First-principles data

r²SCAN gives Mg2Pt2Zn3 (space group C2/m) an elastic constant (C44) of 52.7 GPa, an elastic constant (C55) of 30.4 GPa, an elastic constant (C66) of 34.5 GPa, an elastic constant (C15) of -0.3 GPa, an elastic constant (C25) of 9.9 GPa and an elastic constant (C35) of 18.5 GPa.
r²SCAN gives FrLiF2 (space group C2/c) an energy of formation of -2.97 eV/atom.
r²SCAN gives YPd2Zn2 (space group P21/m) an interband ε2 (0.5 eV) of 83, an interband ε2 (0.75 eV) of 49, an interband ε2 (1 eV) of 29, an interband ε2 (1.25 eV) of 20, an interband ε2 (1.5 eV) of 17 and an interband ε2 (2 eV) of 10.
r²SCAN with spin–orbit coupling gives C10H14Cl6N4Sn (space group P-1) a valence spin splitting of 0.00 meV, a valence spin splitting coefficient α of 0.00 eV Å, a conduction spin splitting of 0.00 meV and a conduction spin splitting coefficient α of 0.00 eV Å.
r²SCAN+rVV10 predicts that C5H13Cl3N2Zn (space group P21) has a gap slope with pressure of 110 meV/GPa, a theoretical gap slope with log volume of -1.61 eV, a theoretical least direct gap slope with log volume of -1.76 eV and a hydrostatic bulk modulus of 14.7 GPa.
r²SCAN gives PtAlO2 (space group P63/mmc) an energy of formation of -2.20 eV/atom.
r²SCAN predicts that Y2CSb (space group P63/mmc) has a shear modulus of 46.7 GPa, a Young's modulus of 120 GPa, a Poisson ratio of 0.28, a density of 5.84 g/cm³, a hydrostatic bulk modulus of 89.7 GPa and a universal anisotropy index of 0.17.
r²SCAN gives Sr3SnGe3 (space group Cmcm) an electrons per atom (filled shells, Sn 5s) of 1.6, a band centre from the Fermi level (filled shells, Sn 5s) of -7.15 eV, an electrons per atom (filled shells, Sn 5p) of 3.0, a band centre from the Fermi level (filled shells, Sn 5p) of -2.47 eV, an electrons per atom (filled shells, Ge 4s) of 1.6 and a band centre from the Fermi level (filled shells, Ge 4s) of -8.26 eV.
r²SCAN gives Pd4AgAl (space group P4/mmm) a reflectance (450 nm) of 51 %, a reflectance (550 nm) of 54 %, a reflectance (633 nm) of 58 % and a reflectance (650 nm) of 58 %.
r²SCAN predicts that NdPd2O4 (space group I41/a) has an interband ε2 (0.5 eV) of 9.7, an interband ε2 (0.75 eV) of 4.1, an interband ε2 (1 eV) of 3.2, an interband ε2 (1.25 eV) of 3.3, an interband ε2 (1.5 eV) of 2.0 and an interband ε2 (2 eV) of 0.71.
r²SCAN+rVV10 shifted to the HSE06 gap gives Tl3AgI5 (space group P-62c) an onset of direct absorption at 10 per μm of 1.75 eV and an efficiency of an ideal solar cell 0.5 μm thick by direct absorption of 25.3 %.
r²SCAN+rVV10 predicts that CsCaErCl6 (space group P312) has an energy of formation of -2.68 eV/atom.
r²SCAN gives Cu3TeS4 (space group Pmn21) a mean interband ε2 from 800 to 2500 nm of 10.
r²SCAN shifted to the HSE06 gap gives Cd2Ru(CN)6 (space group P-31m) an onset of direct absorption at 1 per μm of 4.07 eV, a theoretical onset above band gap of 0.03 eV, an onset of direct absorption at 10 per μm of 4.52 eV, a direct absorption at 589 nm of 0.00 per μm and an efficiency of an ideal solar cell 0.5 μm thick by direct absorption of 0.0 %.
r²SCAN predicts that Ca2CuF6 (space group Cmce) has an elastic constant (C44) of 41.1 GPa, an elastic constant (C55) of 35.5 GPa and an elastic constant (C66) of 33.8 GPa.
r²SCAN+rVV10 gives CH7CuN9 (space group C2/c) a nearest neighbours (N–H) of 1.02 Å, a nearest neighbours (C–H) of 1.08 Å, a nearest neighbours (N–N) of 1.18 Å, a nearest neighbours (C–N) of 1.33 Å and a nearest neighbours (Cu–N) of 2.00 Å.